DFT results

PBEsol predicts that Au<sub>2</sub>GaSb (Pmn2<sub>1</sub>, #31) has a density of states within about 0.2 eV of the Fermi level of 0.384 states/eV per atom.

PBEsol predicts that a two-dimensional (2D) nanosheet of SrHfSe<sub>6</sub> (remark: doubtful) has a work function of 4.67 eV.

PBEsol predicts that Pb<sub>4</sub>BeS<sub>4</sub>Se (Cm, #8) has a hole mass (harmonic mean over directions) of 0.550 m_e.

PET-MAD-S 1.6 (machine-learned potential) predicts that Pt<sub>5</sub>InP (P4/mmm, #123) ((110) biaxial strain, ε = -1%) has a volume of 15.6 Å³ per atom.

GFN1-xTB (tight binding) predicts that 3C-silicon carbide has an energy relative to the R3m structure of -418.2 meV/atom.

PBEsol gives a two-dimensional (2D) nanosheet of SiP (silicon phosphide) (biaxial strain ε<sub>∥</sub> = -2%) a calculated smallest direct gap of 1.828 eV.

rev-vdW-DF2 gives PbSnCO (P3m1, #156) a volume of 19.2 Å³ per atom.

PBE gives a two-dimensional (2D) nanosheet of TaSnSe<sub>4</sub> (uniaxial Δa/a<sub>0</sub> = +3%, with a the shortest lattice vector) a work function of 5.26 eV.

r2SCAN gives CdInS<sub>2</sub>Cl (P2/m, #10) a mean distance from the In site to its 4 nearest neighbours of 2.535 Å.

LDA predicts that a sheet of Nb2S3Se (+2.4% biaxial strain in its plane) has a work function of 6.22 eV.

r2SCAN gives ZrCr<sub>4</sub>N<sub>5</sub> (I4/mmm, #139) (remark: doubtful: it includes the strain energy of another functional's geometry) an energy of formation of -0.88 eV per atom.

r2SCAN predicts that Mg<sub>2</sub>CdZn<sub>3</sub>O<sub>6</sub> (Pmmm, #47) ((001) biaxial strain, ε = +0.8%) has a volume of 10.4 Å³ per atom.

PBEsol predicts that ordered Sn<sub>0.5</sub>Si<sub>0.5</sub>O<sub>2</sub> (I4<sub>1</sub>md, #109) ((001) biaxial strain, ε = +2.4%) has a calculated smallest direct gap of 2.197 eV.

LDA predicts that Sn3PbO4 (Cm) has an energy of formation of -1.47 eV per atom.

PBE gives ordered Si<sub>0.5</sub>Ge<sub>2.5</sub>P<sub>4</sub> (Pm, #6) a volume of 23.3 Å³ per atom.

AM05 predicts that TiNbCl<sub>6</sub> (Fm-3m, #225) has a volume of 27.5 Å³ per atom.

PET-OMat-S (machine-learned potential) predicts that Ru5Cu2Al7 (P4/mmm) has an energy of formation of -0.57 eV per atom.

PBE predicts that MnTe (manganese telluride) (P6<sub>3</sub>/mmc, #194) (pressure: 6 GPa) (remark: doubtful) has a density of states within about 0.2 eV of the Fermi level of 0.534 states/eV per atom.

PBEsol predicts that Mg4HfZrO8 (C2/m) has a mean electron mass of 1.14 electron masses.

HSE06@PBE gives SnCdS<sub>2</sub> (Cm, #8) (cell parameters taken from SnZnS<sub>2</sub>) a calculated smallest direct gap of 1.627 eV.

PET-OMAD-S (machine-learned potential) gives AuAgAl (R3m, #160) an elastic constant C44 of 37.25 GPa, a Poisson's ratio (Hill average) of 0.397, a longitudinal speed of sound in a polycrystal of 3.559 km/s, a transverse speed of sound in a polycrystal of 1.469 km/s and an elastic Debye temperature of 194.7 K.

r2SCAN predicts that ordered In<sub>1.5</sub>Al<sub>0.5</sub>BN<sub>3</sub> (Cm, #8) has a calculated smallest direct gap of 1.019 eV.

PBEsol+D3 predicts that ordered AlSe<sub>0.75</sub>S<sub>0.25</sub> (P3m1, #156) has a hole mass (harmonic mean over directions) of 0.411 m_e, a shear modulus (Hill average) of 21.36 GPa, a Young's modulus (Hill average) of 53.66 GPa, an elastic constant C11 of 99.59 GPa and an elastic constant C12 of 28.48 GPa.

PBE gives W<sub>3</sub>Tc (Pm-3n, #223) a volume of 15.7 Å³ per atom.